DFT results

Calculations on HgB2C8N8 (P-3m1, #164) with HSE06+D3 yield a calculated band gap of 6.46 eV. With r²SCAN+rVV10, we obtain for Ta incorporated on the In sublattice (TaIn) (6-fold site) in Pt2In3 (P-3m1, #164) (1 out of 18) a substitution energy of 1.13 eV. With GGA-PBEsol, we obtain for Ba4Pt4In2SnPbGe8 (I4mm, #107) a formation energy of -0.64 eV per atom. With OFR2, we obtain for In substituting for Al in A15 Mo3Al (Pm-3n) (25% In) a density of states within about 0.4 eV of the Fermi level of 0.474 states/eV per atom. With r²SCAN, we obtain for the (110) surface of Pt5Cu (C2/m) (8.0 Å film) a work function of 5.27 eV. With vdW-DF-cx, we obtain for a (100) slab of CaPd2GaGe (P4/nmm, #129) (6.2 Å slab) a work function of 3.62 eV. Calculations on Nb8CN4 (P4/mmm, #123) with GGA-PBEsol yield a bulk modulus of 278 GPa. With HSE06, we obtain for a (11-20) slab of KCuTe (P6_3/mmc, #194) (4.4 Å slab) a surface energy of 0.30 J/m². Calculations on a neutral Ru self-interstitial (Ru_i) in Ta2RuCoSi2 (R-3m, #166) (24-atom host supercell, chemical potentials taken from the elemental phases) with GGA-PBEsol yield a formation energy of -2.02 eV. With HISS, we obtain for a neutral Bi vacancy defect (VBi) in Sc6PtBi2 (P31m, #157) (cell size N_atoms = 27) a density of states within about 0.4 eV of the Fermi level of 0.768 states/eV per atom. Calculations on Ba incorporated on the K sublattice (BaK) (site 1 of 2) in K2ScTlCl6 (R3, #146) (1 out of 8) with GGA-PBEsol yield a substitution energy of -0.33 eV. With r²SCAN, we obtain for the (10-11) surface of CaMg3 (P63/mmc) (3.9 Å film) a surface energy of 0.71 J/m². With r²SCAN, we obtain for the (11-20) surface of Ba4PdCuZn2 (P-6m2) (6.7 Å film) a calculated band gap of 0.00 eV. With r²SCAN, we obtain for Sr4Pd2LiCuAs4 (Imm2, #44) a formation energy of -1.08 eV per atom. With SCAN, we obtain for the (010) surface of Pb4SSe3 (C2/m) (6.4 Å film) (remark: doubtful: the gap is so narrow that the bands may be crossed or inverted) a calculated smallest direct gap of 0.492 eV. Calculations on a (110) slab of Pt3Ni (Pmmm, #47) (8.8 Å slab) with GGA-PBEsol yield a net magnetic moment of 0.34 μB per atom.